Computed values

Within r2SCAN meta-GGA, BaLa2 in I4/mmm is found to have a main component Vzz of the EFG tensor at Ba of -8.62 ×10²¹ V/m², a Ba quadrupolar asymmetry parameter ηQ of 0.24, a Ba quadrupolar coupling magnitude of 49.2 MHz, a highest pure quadrupole resonance frequency of barium of 24.8 MHz, a main component Vzz of the EFG tensor at La of -2.30 ×10²¹ V/m² and a La quadrupolar asymmetry parameter ηQ of 0.68. Within r2SCAN meta-GGA, Y3Mg3CuAgAu in P-6, No. 174 is found to have a main component Vzz of the EFG tensor at Au of 18.1 ×10²¹ V/m², an Au quadrupolar asymmetry parameter ηQ of 0.00, an Au quadrupolar coupling magnitude of 239 MHz and a highest pure quadrupole resonance frequency of gold of 119 MHz. Ca3AuSi2 in P21/c was studied in r2SCAN meta-GGA, where its main component Vzz of the EFG tensor at Au equals -41.7 ×10²¹ V/m², its Au quadrupolar asymmetry parameter ηQ equals 0.84, its Au quadrupolar coupling magnitude equals 552 MHz and its highest pure quadrupole resonance frequency of gold equals 306 MHz. Within r2SCAN meta-GGA, the Ta-Ag-Au compound TaAgAu2 in R3m, No. 160 is found to have a main component Vzz of the EFG tensor at Ag of -0.03 ×10²¹ V/m². Within r2SCAN meta-GGA, the Ba-Ir-Ag compound Ba4IrAg2 in C2/m, No. 12 is found to have a main component Vzz of the EFG tensor at Ir of -7.57 ×10²¹ V/m², an Ir quadrupolar asymmetry parameter ηQ of 0.61, an Ir quadrupolar coupling magnitude of 149 MHz and a highest pure quadrupole resonance frequency of iridium of 79.2 MHz. Within r2SCAN meta-GGA, the Mg-Ir-Cu compound Mg6IrCu5 in Cmmm, No. 65 is found to have a main component Vzz of the EFG tensor at Ir of 3.83 ×10²¹ V/m², an Ir quadrupolar asymmetry parameter ηQ of 0.01, an Ir quadrupolar coupling magnitude of 75.6 MHz and a highest pure quadrupole resonance frequency of iridium of 37.8 MHz. Within r2SCAN meta-GGA, BaIrAuGa2 in P4/mmm is found to have a main component Vzz of the EFG tensor at Ir of -2.17 ×10²¹ V/m² and an Ir quadrupolar asymmetry parameter ηQ of 0.00. Within r2SCAN meta-GGA, the Ni-Pt-Sn compound NiPt2Sn4 in R-3m, No. 166 is found to have a main component Vzz of the EFG tensor at Pt of -9.47 ×10²¹ V/m² and a Pt quadrupolar asymmetry parameter ηQ of 0.00. Within r2SCAN meta-GGA, WCrCoIr in Pmmm is found to have a main component Vzz of the EFG tensor at Co of 0.91 ×10²¹ V/m², a Co quadrupolar asymmetry parameter ηQ of 0.65, a Co quadrupolar coupling magnitude of 9.29 MHz, a main component Vzz of the EFG tensor at Ir of -5.52 ×10²¹ V/m² and an Ir quadrupolar asymmetry parameter ηQ of 0.77. double perovskite Ca3OsO6 was studied in r2SCAN meta-GGA, where its main component Vzz of the EFG tensor at Os equals -23.0 ×10²¹ V/m², its Os quadrupolar asymmetry parameter ηQ equals 0.17, its Os quadrupolar coupling magnitude equals 479 MHz and its highest pure quadrupole resonance frequency of osmium equals 241 MHz. the Ba-Sr-Ca-Pt compound BaSr2CaPt in P4/mmm, No. 123 was studied in r2SCAN meta-GGA, where its main component Vzz of the EFG tensor at Pt equals 6.08 ×10²¹ V/m² and its Pt quadrupolar asymmetry parameter ηQ equals 0.00. the Ce-Pt-Al compound CePtAl5 in P4/mmm, No. 123 was studied in r2SCAN meta-GGA, where its main component Vzz of the EFG tensor at Pt equals -3.07 ×10²¹ V/m² and its Pt quadrupolar asymmetry parameter ηQ equals 0.00.